a free-standing (001) film of 6 cation layers cut from tetragonal (P42/nmc) Hf0.5Zr0.5O2, indexed on a 3.6 × 3.6 × 5.2 Å cell, Hf and Zr in alternate planes, with 4 H2O taken up on each face per 26 Å² cell / r2SCAN+rVV10 (remark: not checked against measurements; it may have no barrier to the lower form; only metastable) / σ_surf along the 5.06 Å cell vector (tension-positive convention): -0.98 N/m / surface stress component perpendicular to the 5.06 Å axis (positive in tension): -1.07 N/m / surface shear stress magnitude along the 5.06 Å cell vector: 1.38 N/m